Calculated properties

W2Mo2Ni (#1) (+1.5% biaxial strain parallel to (001)) was studied in PET-OMat-S (machine-learned potential), where its mean atomic volume equals 15 A^3/atom. PbB2O3F2 (#157) was studied in HSE06+BSE, where its binding energy Eb of the lowest-energy direct exciton equals 0.853 eV, its excitation energy of the lowest-lying bright excitonic state equals 6.134 eV and its real part of the complex refractive index at 589 nm with excitonic effects equals 1.969. Nb2W7 (#164) was studied in PET-OMat-S (machine-learned potential), where its VRH shear modulus G equals 110.6 GPa, its Hill-averaged Young's modulus equals 291.7 GPa, its second-order elastic constant C11 equals 409.8 GPa, its second-order elastic constant C12 equals 190.7 GPa, its second-order elastic constant C13 equals 201.5 GPa and its second-order elastic constant C33 equals 398.3 GPa. Mo6SnSi (P4/mmm) was studied in DFT-PBEsol, where its heat of formation equals 0.1 eV per atom.